Pb₄CdS₃Se₂ [R3m], (112̄0) surface plane, d_slab = 8.3 Å | HISS | electron affinity 3.07 eV
Mn₂Cr₃AlSe₈ [R3̄m], Al_Cr× center, 28-atom host supercell, chemical potentials taken from the elemental phases | PBEsol | formation energy -0.98 eV
Hf2ZrTiSe8 [P1] | r2SCAN+D3(BJ) | lattice constant a 3.715 Å | lattice constant b 6.429 Å | lattice constant c 12.84 Å
ordered W₀.₅Mo₀.₅Se₁.₅Te₀.₅ [Pmm2], Seᵢ× center, calculated in a cell of 24 atoms | DD-RSH-CAM (remark: doubtful: the cells may differ in a second way, such as a distortion that only some of them made, so their differences needn't come from the stated change) | computed widest gap near the Fermi level 0.689 eV | computed gap between filled and empty levels 0.689 eV
PbSiCSn [C2] | r2SCAN | lattice constant a 7.937 Å | lattice constant b 10.72 Å | lattice constant c 5.471 Å | density 7.210 g/cm³ | mean distance to the nearest neighbour 2.216 Å | mean distance from Pb to its 4 nearest neighbours 2.794 Å
Ta₄Pt₅Ge₅ [P1] | r2SCAN | lattice constant a 6.035 Å | lattice constant b 7.340 Å | lattice constant c 7.343 Å
ZrTiSi4 [Pmma], (100) surface, 5.4 Å film | r2SCAN+D3(BJ) | work function 4.34 eV
NiAu, (001)-oriented film, approx. thickness 14 Å, Ag instead of the outermost Au | optB86b-vdW | work function 4.47 eV
Sn₃PtS₅Te₃ [Cm], In_Sn center (site 1 of 3), 1/6 substitution | PET-OMAD-S (machine-learned potential) (remark: doubtful: it includes the strain energy of another functional's geometry) | substitution energy 0.04 eV
Fr₂Pd₃Te₄ [Fmmm] | r2SCAN | volume 35.5 Å³ per atom
Mg5Pt3 [P-1] | HISS | density of states within about 0.4 eV of the Fermi level 0.284 states/eV per atom
ScHf2Ga9 [P4/mmm], neutral Sc interstitial, 48-atom cell, from the pure elements | MACE-MPA-0 (machine-learned potential) | formation energy 1.24 eV